Computed values

| formula | system | method | remark | initial-state ΔBE(In 1s) vs. the In mean in the defect-free film [eV] | In 1s BE shift (initial state only, same atom, defective minus pristine) [eV] |
|---|---|---|---|---|---|
| InGaZnO$_4$ in the amorphous state | In atom (neighbours O at 2.03, 2.09, 2.11, 2.22 and 2.26 Å; nearest metal Zn at 3.07 Å; 2.07 Å from the defect) at an O vacancy (charge +2; the missing O was bonded to 3 In; nearest metals In at 2.1 Å, In at 2.2 Å, In at 2.2 Å, Zn at 3.0 Å and In at 3.2 Å) | DFT-r2SCAN | not checked against measurements; a learned potential made the glass; without the cell's charged background, about 0.2 eV higher per unit of positive charge; with the core hole its sign may differ | 0.31 | 0.46 |